Ga-substituted Si3Ge (P-4m2, 3.12% of Ge atoms replaced, dopant density 3.8×10²⁰ cm⁻³), chemically ordered alloy, periodic neutral impurities, r2SCAN lattice of the undoped host, spin-orbit coupling neglected by TASK on r2SCAN geometries (remark: not checked against measurements) => E_VBM − EF (pristine host, rigid bands, equal hole concentration) 0.209 eV, g(EF) of the undoped host in the rigid-band model at equal hole concentration 3e+21 per eV per cm³
InAs (F-43m) with Mg replacing 3.7% of the In atoms (6.6×10²⁰ cm⁻³), periodic impurity array (q = 0), undoped r2SCAN+rVV10 latt. params., w/o SOC by LAK on r2SCAN geometries (remark: not checked against measurements) => E_VBM − EF (pristine host, rigid bands, equal hole concentration) 0.196 eV, g(EF) of the undoped host in the rigid-band model at equal hole concentration 5.2e+21 per eV per cm³
1.85 at.% Al-substituted Ge (Fd-3m, impurity density 8.1×10²⁰ cm⁻³), neutral dopants in a periodic supercell, undoped r2SCAN lattice parameters, without SOC, CBM taken at L by HSE06 on r2SCAN geometries (remark: not checked against measurements) => VBM position above EF 0.357 eV, energy difference between the conduction band edge and the Fermi level (Ec − EF) 1.065 eV
Be-doped GaAs (F-43m, 6.25% of Ga sites substituted, 1.4×10²¹ cm⁻³), without spin-orbit coupling, periodic arrangement of neutral dopant atoms, undoped bulk r2SCAN cell dimensions by HSE06 on r2SCAN geometries (remark: not checked against measurements) => E_VBM − EF (pristine host, rigid bands, equal hole concentration) 0.354 eV, g(EF) of the undoped host in the rigid-band model at equal hole concentration 6.2e+21 per eV per cm³
SiGe (F-43m) with Ga on 0.926% of the Si sites (2.2×10²⁰ cm⁻³), ordered alloy, periodic array of neutral dopants, at the undoped r2SCAN lattice, no spin-orbit coupling by LAK on r2SCAN geometries (remark: not checked against measurements) => VBM position above EF 0.128 eV, energy difference between the conduction band edge and the Fermi level (Ec − EF) 1.208 eV
2H-MoTe2:As (P63/mmc, [As] = 5.4×10²⁰ cm⁻³, 2.08% of Te sites), non-SOC calculation, bulk layered phase, ordered array of charge-neutral dopants, undoped lattice constants from r2SCAN+rVV10 by r2SCAN on r2SCAN+rVV10 geometries (remark: not checked against measurements; the sampled k-points may miss some valleys) => VBM position above EF 0.091 eV, energy difference between the conduction band edge and the Fermi level (Ec − EF) 0.870 eV
InP (F-43m) with Be on 3.12% of the In sites (6.1×10²⁰ cm⁻³), periodic array of neutral dopants, at the undoped r2SCAN+rVV10 lattice, no spin-orbit coupling by TASK on r2SCAN geometries (remark: not checked against measurements) => VBM position above EF 0.176 eV, energy difference between the conduction band edge and the Fermi level (Ec − EF) 1.989 eV
2H-MoSe2 (P63/mmc) with P on 6.25% of the Se sites (2.0×10²¹ cm⁻³), bulk layered crystal, periodic array of neutral dopants, at the undoped r2SCAN+rVV10 lattice, no spin-orbit coupling by LAK on r2SCAN+rVV10 geometries (remark: not checked against measurements) => Fermi energy measured down from the top of the valence band in the dopant-free host with as many holes and a uniform neutralizing background 0.471 eV